First-principles data

Compound, Symmetry, Theory, Calculated band gap Eg [eV]
hexagonal CaAlBiO, "P63mc, no. 186", DFT-HSE06, 1.43
monoclinic Ge2C3, "C2/m, no. 12", HSE12, 1.52
LaCuZnGe2, I-4m2, DFT-HSE06, 0.00
monoclinic BaTaNbO6, "Cm, no. 8", GW (G0W0 from HSE06), 6.07